1. triclinic Nb5S2 (P-1, no. 2): r2SCAN meta-GGA unit-cell parameter a 5.571 angstrom, b 5.973 angstrom, c-axis length 7.476 angstrom
2. C15 TaV2 (Fd-3m, no. 227), Mg at the Ta position (Mg_Ta), substituted fraction x = 1/8: r2SCAN meta-GGA unit-cell parameter a 7.130 angstrom, average distance from the dopant site to its 16 nearest neighbors 3.055 angstrom, volume change per atom 1.204 %
3. triclinic Sn2Si5CGe6 (P1, no. 1), Al at the Sn position (Al_Sn) (site 1 of 2), substituted fraction x = 1/6: r2SCAN meta-GGA unit-cell parameter a 5.536 angstrom, b 6.704 angstrom, c-axis length 8.738 angstrom, d_avg (doped site to nearest atom) 2.057 angstrom, volume change per atom -0.965 %
4. Ni5B3 (Fmmm), Zn substituting for Ni (4-fold site), 1 in 20: r2SCAN meta-GGA unit-cell parameter a 7.371 angstrom, b 7.381 angstrom, c-axis length 10.03 angstrom, average distance from the dopant site to its 4 nearest neighbors 2.171 angstrom, volume change per atom 1.107 %
5. ferroelectric LiNbO3 (R3c), Cd substituting for Nb, 1 in 8: HSE06 hybrid DFT unit-cell parameter a 5.161 angstrom, c-axis length 14.11 angstrom, average distance from the dopant site to its 6 nearest neighbors 2.227 angstrom, volume change per atom 3.040 %
6. rhombohedral Ti8C4N (R-3m, no. 166): DFT (PBEsol) unit-cell parameter a 6.057 angstrom, c-axis length 14.58 angstrom
7. orthorhombic ordered Sn0.25Si0.25Ge0.5 (C222, no. 21), Pb at the Si position (Pb_Si) (site 2 of 2), x_Pb = 8.33%: HSE06 hybrid DFT unit-cell parameter a 5.865 angstrom, b 17.50 angstrom, c-axis length 5.863 angstrom, average distance from the dopant site to its 4 nearest neighbors 2.655 angstrom, volume change per atom 1.595 %
8. paramontroseite VO2, H at the O position (H_O) (site 1 of 2), substituted fraction x = 1/16: r2SCAN meta-GGA unit-cell parameter a 9.339 angstrom, b 2.867 angstrom, c-axis length 4.777 angstrom, average distance from the dopant site to its 3 nearest neighbors 2.025 angstrom, volume change per atom 1.015 %
9. hexagonal ZrNb2N3 (P-6m2, no. 187), O at the N position (O_N) (site 1 of 3), substituted fraction x = 1/24: r2SCAN meta-GGA unit-cell parameter a 3.026 angstrom, c-axis length 16.77 angstrom, average distance from the dopant site to its 6 nearest neighbors 2.275 angstrom, volume change per atom 0.117 %
10. monoclinic Ca2LaRuO6 (Pc, no. 7): r2SCAN meta-GGA (remark: not the ground state) unit-cell parameter a 5.604 angstrom, b 5.853 angstrom, c-axis length 9.805 angstrom
11. ceria (CeO2) (Fm-3m), C substituting for O, 3.85% C: DFT (PBEsol) unit-cell parameter a 5.414 angstrom, average distance from the dopant site to its 4 nearest neighbors 2.426 angstrom, volume change per atom 0.866 %
12. monoclinic In2GaSb3 (P21, no. 4): r2SCAN meta-GGA unit-cell parameter a 4.524 angstrom, b 7.454 angstrom, c-axis length 11.96 angstrom